First-principles data

vdW-DF-cx predicts that a V_In× center (site 2 of 3) in In₃GaSe₂S₂ in P3m1 (+1.5% biaxial strain in the (0001) plane, 32-atom supercell) (remark: doubtful) has a cell spin magnetic moment of 0.000 Bohr magnetons and a highest spin moment of any atom of 0.000 Bohr magnetons.
PBE gives a neutral Si vacancy in willemite-II Si3N4 in I-43d (28-atom cell) a cell spin magnetic moment of 4 Bohr magnetons and a highest spin moment of any atom of 0.444 Bohr magnetons.
PBE predicts that a V_P× center in NaZnP in P4/nmm (24 atoms/cell) (remark: doubtful) has a cell spin magnetic moment of 0.000 Bohr magnetons and a highest spin moment of any atom of 0.000 Bohr magnetons.
PW91 predicts that a V_Li× center (next to 4 Li and 4 Sb) in β-Li₃Sb (32 atoms/cell) (remark: doubtful) has a cell spin magnetic moment of 0.001 Bohr magnetons and a highest spin moment of any atom of 0.000 Bohr magnetons.
PBE gives Cl substituting for S (site 4 of 4) in HfTiS4 in Pc (1 in 16) (remark: doubtful: the cell isn't fully relaxed) a cell spin magnetic moment of 0.004 Bohr magnetons and a highest spin moment of any atom of 0.005 Bohr magnetons.
PBE gives a S_Br center in a sheet of Ge₂PBr (1 of 8 replaced) (remark: doubtful) a cell spin magnetic moment of 0.310 Bohr magnetons and a highest spin moment of any atom of 0.025 Bohr magnetons.
LDA gives a V_W× center (next to 6 Se) in WSSe in P-6m2 (24 atoms/cell) a cell spin magnetic moment of 0.000 Bohr magnetons and a highest spin moment of any atom of 0.000 Bohr magnetons.
PBEsol gives a F_O center (site 5 of 6) in CaFe₂Si₄O₁₂ in C2 (1 of 24 replaced) (remark: not the ground state) a cell spin magnetic moment of 19 Bohr magnetons and a highest spin moment of any atom of 3.687 Bohr magnetons.
AM05+U predicts that a P_O center (4-fold site) in HfTiZr₂O₈ in Fmm2 (1 of 16 replaced) has a cell spin magnetic moment of 1.001 Bohr magnetons and a highest spin moment of any atom of 0.291 Bohr magnetons.
PBEsol predicts that an As_Se center in ordered MgS₀.₅Se₀.₅ in P-4m2 (1 of 8 replaced) has a cell spin magnetic moment of 1 Bohr magnetons and a highest spin moment of any atom of 0.310 Bohr magnetons.
PBEsol gives a V_P× center (next to 4 Al) in InAl₄P₂As₃ in R3m (30 atoms/cell) (remark: doubtful: the moment doesn't fit the electron count, so bands are partly filled on this k-mesh) a cell spin magnetic moment of 0.877 Bohr magnetons and a highest spin moment of any atom of 0.051 Bohr magnetons.
PBE+D3(BJ) predicts that a V_N× center in wurtzite AlN (+2.4% biaxial strain in the (0001) plane, 48-atom supercell) has a cell spin magnetic moment of 0.999 Bohr magnetons and a highest spin moment of any atom of 0.046 Bohr magnetons.
r2SCAN predicts that a Vac_Bi× center in tetragonal scheelite BiVO₄ (24 atoms/cell) has a cell spin magnetic moment of 1 Bohr magnetons and a highest spin moment of any atom of 0.505 Bohr magnetons.
PBEsol predicts that a Cd_In center in InAlS₃ in R3c (1 of 6 replaced) (remark: doubtful: the moment doesn't fit the electron count, so bands are partly filled on this k-mesh) has a cell spin magnetic moment of 0.704 Bohr magnetons and a highest spin moment of any atom of 0.089 Bohr magnetons.
vdW-DF-C09 predicts that a Ca_Y center in Y₂ScGaN₄ in R-3m (25% Ca substitution) (remark: doubtful: a missing or small moment may come from starting with too little spin, or none) has a cell spin magnetic moment of 0.000 Bohr magnetons and a highest spin moment of any atom of 0.000 Bohr magnetons.
r2SCAN gives Sn substituting for Bi in a sheet of Bi2Sb2S3Te3 (1 in 4) (remark: doubtful: the moment doesn't fit the electron count, so bands are partly filled on this k-mesh) a cell spin magnetic moment of 0.778 Bohr magnetons and a highest spin moment of any atom of 0.132 Bohr magnetons.
PBEsol predicts that a Mo_Nb center in LiNbF₆ in R-3 (1 of 4 replaced) has a cell spin magnetic moment of 1 Bohr magnetons and a highest spin moment of any atom of 0.806 Bohr magnetons.
PBEsol gives a W_Nb center (3-fold site) in NaLiNb₂O₆ in R3 (1 of 8 replaced) a cell spin magnetic moment of 1 Bohr magnetons.
PBEsol0 predicts that a Zn_Al center in AlCl₃ in C2/m (12.5% Zn-doped, under -1.5% (001) epitaxial strain) has a cell spin magnetic moment of 1 Bohr magnetons and a highest spin moment of any atom of 0.096 Bohr magnetons.
r2SCAN predicts that a V_Fe× center in Fe₂Se₃O₉ in P6₃/m (28 atoms/cell) (remark: not the ground state) has a cell spin magnetic moment of 12 Bohr magnetons and a highest spin moment of any atom of 3.965 Bohr magnetons.
LDA gives a Mo_V× center in MoVS₂Te₂ in P3m1 (24 atoms/cell) a cell spin magnetic moment of 1.339 Bohr magnetons and a highest spin moment of any atom of 0.329 Bohr magnetons.
PW91+U predicts that V substituting for Hf in HfSnO4 in I41/amd (1 in 4) has a cell spin magnetic moment of 1 Bohr magnetons and a highest spin moment of any atom of 1.032 Bohr magnetons.
PBEsol predicts that a neutral Ni-on-Al antisite in CoNi3Al4 in Im-3m (32-atom cell) (remark: doubtful) has a cell spin magnetic moment of 2.952 Bohr magnetons.
PBE gives a Ni_Cu center in chalcopyrite CuAlS₂ (1 of 8 replaced) a cell spin magnetic moment of 1 Bohr magnetons and a highest spin moment of any atom of 0.728 Bohr magnetons.
rVV10 gives a Liᵢ× center in ordered W₀.₅Mo₀.₅Se₂ in P-6m2 (24 atoms/cell) (remark: doubtful) a cell spin magnetic moment of 0.299 Bohr magnetons and a highest spin moment of any atom of 0.094 Bohr magnetons.
LDA gives a V_Mo× center in 2H-MoS₂ (24 atoms/cell) (remark: doubtful: the moment doesn't fit the electron count, so bands are partly filled on this k-mesh) a cell spin magnetic moment of 1.866 Bohr magnetons and a highest spin moment of any atom of 0.244 Bohr magnetons.
PBEsol predicts that a V_N× center in LiNO₃ in R-3c (40 atoms/cell) has a cell spin magnetic moment of 1 Bohr magnetons and a highest spin moment of any atom of 0.340 Bohr magnetons.
r²SCAN+rVV10 gives a V_Zn× center in Mg₂HgZnO₄ in Amm2 (32 atoms/cell) a cell spin magnetic moment of 2 Bohr magnetons and a highest spin moment of any atom of 0.336 Bohr magnetons.
r2SCAN predicts that a neutral Mg vacancy in orthorhombic MgSiN2 in Pna21 (32-atom cell) has a cell spin magnetic moment of 2 Bohr magnetons.
SCAN predicts that Ge substituting for N in a sheet of BN (1 in 16) has a cell spin magnetic moment of 1 Bohr magnetons and a highest spin moment of any atom of 0.359 Bohr magnetons.
PBEsol predicts that Ga substituting for Hg (next to 4 S) in Cd4Hg2S3Se3 in P3m1 (16.7% Ga) (remark: doubtful: the moment doesn't fit the electron count, so bands are partly filled on this k-mesh) has a cell spin magnetic moment of 0.534 Bohr magnetons and a highest spin moment of any atom of 0.052 Bohr magnetons.
PBEsol gives S substituting for C (site 2 of 2) in Si4CGe3 in Pm (1 in 4) (remark: doubtful) a cell spin magnetic moment of 0.423 Bohr magnetons and a highest spin moment of any atom of 0.035 Bohr magnetons.